Computed values

compound & theory & remark & Ti-Br distance in the transition state (breaking bond) [Å] & magnitude of the transition state's imaginary frequency (rigid slab) [cm-1] & net Bader charge on the adsorbate in the transition state [e] & zero-point correction to the forward barrier [eV] \\
\hline
breakdown of Ti(HBr)(NH)Br already adsorbed on N/Ti-terminated TiN(100) into Ti(NH)Br* and HBr* & rev-vdW-DF2 & freeing the products takes more than this barrier; a reactant or product has no intact minimum & 3.45 & 27 & -0.29 & 0.02 \\